Calculated properties

Gd-doped polar orthorhombic ZrO$_{2}$ (Pca2₁) with Gd on 12.5% of cation sites and charge-compensating vacancies on 3.12% of O sites, film orientation (111), +2% biaxial strain, Zr$_{28}$Gd$_{4}$O$_{62}$ simulation cell, one quasi-random structure by r2SCAN+rVV10 (remark: not checked against measurements; the polar phase is strongly distorted; a more distorted form of the stress-free polar phase is lower) -> mean high-frequency relative permittivity 4.87
Ru(0001) surface reaction step RuOF$_{4}$(s) + SiH$_{3}$(s) → RuOF$_{3}$(s) + SiH$_{3}$F(s), with (s) denoting an adsorbed surface species by harmonic transition-state theory on RPBE//rev-vdW-DF2 (remark: only an estimate, as no saddle converged; a reactant or product has no intact minimum) -> log10(k$_{f}$/s⁻¹) at 200 °C, per site at unit coverages 7.1, log10(k$_{f}$/s⁻¹) at 300 °C, per site at unit coverages 8.2, log10(k$_{f}$/s⁻¹) at 400 °C, per site at unit coverages 8.9